Calculated properties

According to r²SCAN+rVV10, the band of the rock of CH3 bonded to C (mixed with the rock of CH3 bonded to N; the highest in wavenumber of 3 such; 4 modes per cell) at the reacting site after the step O-H* + Hf(NEtMe)4 → O-Hf(NEtMe)3* + HNEtMe on α-cristobalite SiO2(101) slab bearing 4.9 single silanols (≡Si-OH) per square nanometer of surface (lateral cell size 1.6 nm²) (remark: such values missed their lab check in r2SCAN+rVV10; the product may have lower forms) has a lowest harmonic frequency in the band of 1078 cm^-1 and a highest harmonic normal-mode frequency within the band of 1096 cm^-1.